{"compound": "Ta₃WB₃", "space_group": "R3m", "method": "MACE-MPA-0 (machine-learned potential)", "bulk modulus [GPa]": 248}
{"compound": "V2Re2S3Te5", "space_group": "P3m1", "method": "rVV10", "ρ [g/cm3]": 7.240, "mean nearest-neighbor separation [Å]": 2.602, "unit-cell edge length a [Å]": 3.488, "lattice parameter c [Å]": 26.31, "V-site bond length averaged over the 6 nearest neighbours [Å]": 2.639}
{"compound": "Rh2CoAl3", "space_group": "P4/mmm", "method": "DFT (PBEsol)", "DOS near E_F (about ±0.2 eV) [states/eV per atom]": 0.304, "spin polarisation near the Fermi level [%]": 14.33, "largest local magnetic moment (spin contribution) [Bohr magnetons]": 0.277}
{"compound": "MgTi₃Pt₄", "space_group": "R3̄m", "method": "SevenNet-0 (machine-learned potential)", "remark": "without LO-TO splitting", "ω_max(Γ) [cm-1]": 243}
{"compound": "CuCNSe", "space_group": "P6₃mc", "system": "cell parameters taken from CuCNS", "method": "SCAN+rVV10", "onset of the high-absorption region (α ≥ 10/μm) [eV]": 3.249, "R at 589 nm [%]": 19.48, "n at 589 nm": 2.580, "imaginary part of the refractive index at 589 nm": 0.002, "n at 193 nm": 1.459, "imaginary part of the refractive index at 193 nm": 0.961}
{"compound": "Ta₂SiGe₃", "space_group": "C2", "method": "PET-OMAD-S (machine-learned potential)", "remark": "without LO-TO splitting", "ω_max(Γ) [cm-1]": 348}
{"compound": "RbLi₃S₂", "space_group": "C2/m", "method": "HSE06 hybrid DFT", "theoretical VBM–CBM gap [eV]": 4.20}
{"compound": "BeTiIrAl", "space_group": "F4̄3m", "method": "HSE06 hybrid DFT", "theoretical lowest direct band-gap energy E_dir [eV]": 1.619, "harmonic mean of the directional hole effective masses [mₑ]": 0.517, "Voigt–Reuss–Hill shear modulus [GPa]": 82.78, "polycrystalline Young's modulus (Hill) [GPa]": 217.9, "elastic stiffness coefficient c11 [GPa]": 243.3, "elastic stiffness coefficient c12 [GPa]": 174.3}
{"compound": "Na₂GeMoN₄", "space_group": "I4̄", "method": "PET-OMat-S (machine-learned potential)", "lowest Γ-point phonon frequency excluding acoustic modes (imaginary reported as negative) [cm-1]": 132.3}
{"compound": "Zr₄Si₂CN", "space_group": "P3̄m1", "system": "cell parameters taken from Ti₄Si₂CN", "method": "r2SCAN meta-GGA", "bulk modulus [GPa]": 383}
{"compound": "InB₆Sb₇", "space_group": "R3", "method": "SCAN+rVV10", "effective mass of electrons [mₑ]": 0.31}
{"compound": "fcc Ar", "space_group": "Fm-3m", "method": "HSE06+BSE", "binding energy of the lowest zero-momentum exciton [eV]": 2.487, "first bright exciton energy E_X [eV]": 7.702, "589 nm refractive index with excitonic contributions included": 1.393, "observed": "exciton binding energy 2.36 eV (fcc, Wannier series Rydberg, fitted for n >= 2), refractive index 1.29 (solid, at 488 nm, 60 K)"}
{"compound": "AuAgF6", "space_group": "P312", "method": "SevenNet-0 (machine-learned potential)", "enthalpy of formation [eV atom⁻¹]": -1.01}
{"compound": "ZnSc₂SnO₆", "space_group": "R3", "method": "DFT (PBEsol)", "harmonic mean of the directional hole effective masses [mₑ]": 1.832, "median of the optical transition energies [eV]": 7.666}
{"compound": "Zr4WMn5", "space_group": "P4/mmm", "method": "optPBE-vdW", "magnetic moment per atom [μB/atom]": 0.12}
{"compound": "ZnAc2O4", "space_group": "I4/mmm", "method": "SevenNet-0 (machine-learned potential)", "lowest Γ-point phonon frequency excluding acoustic modes (imaginary reported as negative) [cm-1]": -68.33}
{"compound": "L12 Sc₃In", "method": "vdW-DF2", "bulk modulus [GPa]": 58}
{"compound": "BaC₂", "space_group": "C2/m", "method": "MS2", "harmonic mean of the directional hole effective masses [mₑ]": 7.483}
{"compound": "YFe₂C₆", "space_group": "P6/mmm", "system": "cell parameters taken from YFe₂O₆", "method": "DFT-LDA", "magnetic moment per atom [μB/atom]": 0.37}
{"compound": "Hf₂Zr₂Se₇Te", "space_group": "Cm", "system": "P = 1.5 GPa", "method": "r2SCAN+D3(BJ)", "unit-cell edge length a [Å]": 25.35, "cell length b [Å]": 3.759, "lattice parameter c [Å]": 6.519, "ρ [g/cm3]": 6.748, "mean nearest-neighbor separation [Å]": 2.676, "smallest first-neighbour distance of zirconium [Å]": 2.658}
{"compound": "Ca₄ZnO₅", "space_group": "I4", "system": "under biaxial strain of +0.5% in the (001) plane", "method": "HSE06 hybrid DFT", "unit-cell edge length a [Å]": 7.444, "lattice parameter c [Å]": 4.774, "ρ [g/cm3]": 3.838, "mean nearest-neighbor separation [Å]": 2.256, "smallest first-neighbour distance of zinc [Å]": 2.066, "longest center-to-vertex distance in the Zn coordination polyhedron [Å]": 2.270}
{"compound": "RbCaSbCl₆", "space_group": "P312", "method": "PET-MAD-S 1.6 (machine-learned potential)", "Voigt–Reuss–Hill shear modulus [GPa]": 4.67, "polycrystalline Young's modulus (Hill) [GPa]": 12.54, "elastic stiffness coefficient c11 [GPa]": 26.96, "elastic stiffness coefficient c12 [GPa]": 18.07, "elastic stiffness coefficient c13 [GPa]": 9.59, "elastic stiffness coefficient c33 [GPa]": 11.46}
{"compound": "TlC₄O₂F₂", "space_group": "P1̄", "system": "under uniaxial strain of +1.5% in the [010] direction", "method": "HSE06 hybrid DFT", "remark": "doubtful: it relaxed to a cell whose proportions differ from the given one's by over 8%", "theoretical lowest direct band-gap energy E_dir [eV]": 4.602, "strain-induced change in total energy [meV/atom]": -0.007, "axial stress under uniaxial loading (tensile positive) [GPa]": 0.084}
{"compound": "NbWAl₁₀", "space_group": "P312", "method": "DFT (PBEsol)", "theoretical VBM–CBM gap [eV]": 0.00}
{"compound": "GeAsSe", "space_group": "Pnna", "method": "HSE06 hybrid DFT", "theoretical lowest direct band-gap energy E_dir [eV]": 2.387}
{"compound": "SrMnWO6", "space_group": "P312", "method": "SevenNet-l3i5 (machine-learned potential)", "bulk modulus [GPa]": 91}
{"compound": "CdS₂O₇", "space_group": "P1̄", "method": "TASK", "effective mass of electrons [mₑ]": 0.67}
{"compound": "tetragonal ErOCl", "method": "r2SCAN meta-GGA", "remark": "doubtful: the cell isn't fully relaxed", "largest local magnetic moment (spin contribution) [Bohr magnetons]": 2.877}
{"compound": "HfNi₂Al₅", "space_group": "I4/mmm", "system": "under biaxial strain of -3% in the (001) plane", "method": "r2SCAN+rVV10", "DOS near E_F (about ±0.2 eV) [states/eV per atom]": 0.258, "strain-induced change in total energy [meV/atom]": 22.63, "half-trace of the in-plane stress tensor (compression negative) [GPa]": -9.022}
{"compound": "MgCdZnS3", "space_group": "P63mc", "method": "GLLB-SC", "effective mass of electrons [mₑ]": 0.22}
{"compound": "WGeO₄", "space_group": "Pnna", "method": "TASK", "effective mass of electrons [mₑ]": 1.88}
{"compound": "Ga₂Al₂As₃Sb", "space_group": "R3m", "method": "r2SCAN meta-GGA", "enthalpy of formation [eV atom⁻¹]": -0.42}